At the optB86b-vdW level, AsTeZr in P4/nmm shows a magnetic moment per atom of 0.00 μB per atom.
At the DFT-HSE06 level, CuTiNbO5 in P21 shows a magnetic moment per atom of 0.00 μB per atom.
At the r2SCANh level, F6MnPd2 in C2/m shows a magnetic moment per atom of 0.00 μB per atom.
According to r2SCAN+rVV10, MoO3·H2O in P1 has a magnetic moment per atom of 0.00 μB per atom.